Computed values

## Zn2In2S5, two-dimensional crystal, under an in-plane biaxial strain of +2%
DFT (PBE) results
energy relative to the unstrained cell: 4.727 meV/atom
mean in-plane stress, positive in tension: 2.878 N/m

## GeSi9 in #160, biaxially strained by -2.25% in the (0001) plane, cell otherwise fixed
Tersoff (force field) results
energy relative to the unstrained cell: 15.93 meV/atom
mean in-plane stress, positive in tension: -5.854 GPa

## antiperovskite Sc3InN in Pm-3m, +1% biaxial strain in the (001) plane, other dimensions held
PET-OMat-S (machine-learned potential) results
energy relative to the unstrained cell: 2.790 meV/atom
mean in-plane stress, positive in tension: 2.448 GPa

## GaAl2Sb3 in #156, [0001] axis strained by +2.4%, remaining dimensions unchanged
PET-OMAD-S (machine-learned potential) results
energy relative to the unstrained cell: 4.914 meV/atom
uniaxial stress, positive in tension: 2.271 GPa

## zinc-blende GaN in F-43m, +3% uniaxial strain along [111], other dimensions held
Tersoff (force field) results
energy relative to the unstrained cell: 11.72 meV/atom
uniaxial stress, positive in tension: 10.80 GPa

## trigonal elemental selenium in #154, +2% (11-20) biaxial strain
PBE+D3(BJ) results
energy relative to the unstrained cell: 4.294 meV/atom
mean in-plane stress, positive in tension: 1.427 GPa

## Cd2WMoO8 in #3, uniaxial [001] strain of +1.2%
DFT (PBE) results
energy relative to the unstrained cell: 0.815 meV/atom
uniaxial stress, positive in tension: 1.631 GPa

## strontium hafnium oxide in #127, uniaxial [110] strain of +0.75%
r2SCAN meta-GGA results
energy relative to the unstrained cell: 0.622 meV/atom
uniaxial stress, positive in tension: 2.130 GPa

## BaSrIrO4 in #107, strained +3% in shear between [100] and [001]
PET-OMAD-S (machine-learned potential) results
energy relative to the unstrained cell: 1.947 meV/atom
shear stress: 1.490 GPa

## WS2, sheet, +3.2% uniaxial strain in its plane, at right angles to a shortest lattice vector, other dimensions held
DFT (PBEsol) results
energy relative to the unstrained cell: 13.15 meV/atom
uniaxial stress, positive in tension: 4.456 N/m

## Mg2SnGeO6 in #8, +0.8% (100) biaxial strain
MACE-MPA-0 (machine-learned potential) results
energy relative to the unstrained cell: 0.861 meV/atom
mean in-plane stress, positive in tension: 1.399 GPa

## Sn3SiGe4 in #156, -2.4% (11-20) biaxial strain
optB88-vdW results
energy relative to the unstrained cell: 11.33 meV/atom
mean in-plane stress, positive in tension: -2.774 GPa

## ScInAlGaO6 in #146, biaxially strained by -2.25% in the (0001) plane, cell otherwise fixed
DFT (PBEsol) results
energy relative to the unstrained cell: 18.54 meV/atom

## Si5C3Ge2 in #119, [001] axis strained by +3.6%, remaining dimensions unchanged
DFT (PBEsol) results
remark: doubtful
energy relative to the unstrained cell: 13.13 meV/atom

## TiWO5 in #38, [001] axis strained by +4.5%, remaining dimensions unchanged
PET-OMat-S (machine-learned potential) results
energy relative to the unstrained cell: 20.66 meV/atom
uniaxial stress, positive in tension: 10.30 GPa

## YNbO4 in P21, -2% biaxial strain in the (001) plane
PET-OMat-S (machine-learned potential) results
energy relative to the unstrained cell: 9.544 meV/atom
mean in-plane stress, positive in tension: -6.229 GPa

## TaNb3 in Fm-3m, +2% biaxial strain in the (001) plane
PET-OMAD-S (machine-learned potential) results
energy relative to the unstrained cell: 6.147 meV/atom
mean in-plane stress, positive in tension: 2.935 GPa

## Li2InPb in Fm-3m, +3% biaxial strain in the (001) plane
PET-MAD-S 1.6 (machine-learned potential) results
energy relative to the unstrained cell: 4.145 meV/atom
mean in-plane stress, positive in tension: 1.092 GPa

## NaO in P-62m, -2.4% biaxial strain in the (11-20) plane, other dimensions held
DFT-LDA results
energy relative to the unstrained cell: 6.922 meV/atom
mean in-plane stress, positive in tension: -4.313 GPa

## Hg5Se4Te in #119, uniaxial [001] strain of -2%
DFT-LDA results
energy relative to the unstrained cell: 0.704 meV/atom
uniaxial stress, positive in tension: -0.385 GPa

## Pt2AuAg in C2/m, +1.12% shear strain between [100] and [010]
PET-OMat-S (machine-learned potential) results
energy relative to the unstrained cell: 0.137 meV/atom
shear stress: 0.246 GPa

## SnSi5Ge6 in #5, +1% (010) biaxial strain
PET-MAD-S 1.6 (machine-learned potential) results
energy relative to the unstrained cell: 1.760 meV/atom
mean in-plane stress, positive in tension: 1.196 GPa

## CdZn3SSe3 in #160, uniaxial [1-100] strain of +1%
SevenNet-l3i5 (machine-learned potential) results
energy relative to the unstrained cell: 0.397 meV/atom
uniaxial stress, positive in tension: 0.536 GPa

## LaPt5 in #191, -1.5% (0001) biaxial strain
DFT (PBEsol) results
energy relative to the unstrained cell: 10.06 meV/atom
mean in-plane stress, positive in tension: -5.846 GPa

## Sc2InAl3N6 in #38, +2% (001) biaxial strain
PET-OMAD-S (machine-learned potential) results
energy relative to the unstrained cell: 8.328 meV/atom
mean in-plane stress, positive in tension: 6.397 GPa

## Cd4Hg2SeS5 in #156, +4.5% (11-20) biaxial strain
Stillinger-Weber (force field) results
energy relative to the unstrained cell: 37.22 meV/atom
mean in-plane stress, positive in tension: 5.001 GPa

## Cd4SSe2Te in P3m1, +1.5% biaxial strain in the (0001) plane
PET-OMat-S (machine-learned potential) results
energy relative to the unstrained cell: 3.153 meV/atom
mean in-plane stress, positive in tension: 1.065 GPa

## WMoO6 in Cmm2, +1.5% uniaxial strain along [001]
DFT (PBEsol) results
energy relative to the unstrained cell: 0.982 meV/atom
uniaxial stress, positive in tension: 1.412 GPa

## WTeMo2O12 in #8, -0.5% (001) biaxial strain
DFT (PBEsol) results
energy relative to the unstrained cell: 1.003 meV/atom
mean in-plane stress, positive in tension: -2.014 GPa

## lead zirconate titanate 50/50 in #99, biaxially strained by +1% in the (001) plane, cell otherwise fixed
PET-OMAD-S (machine-learned potential) results
energy relative to the unstrained cell: 2.518 meV/atom
mean in-plane stress, positive in tension: 2.935 GPa

## AlW2Mo3 in #6, +2% (100) biaxial strain
EAM (force field) results
energy relative to the unstrained cell: 15.56 meV/atom
mean in-plane stress, positive in tension: 7.660 GPa

## Zn5SSe3Te in #44, -1.6% (001) biaxial strain
PET-OMAD-S (machine-learned potential) results
energy relative to the unstrained cell: 2.896 meV/atom
mean in-plane stress, positive in tension: -1.283 GPa